According to HSE06 hybrid DFT, the (010) surface of NH4NaMnP2O7·3H2O in Cc (ending in H over 2 H, from the bulk band edges) has a VBM depth below vacuum of 5.89 eV.
At the r2SCAN meta-GGA level, a statistically disordered mixed crystal of Ni3Ge0.25Ga0.75 in Pm-3m shows an average sphere-integrated spin moment magnitude per Ni atom of 0.33 μB.